crystal, symmetry, system, functional, largest lasting moment of a d shell in the paramagnet [μB], largest instantaneous moment of a d shell [μB]
AlCTi₃, R3̄m, "bromine substituting for carbon, 1/7 substitution", PBEsol+DMFT, 0.196, 1.663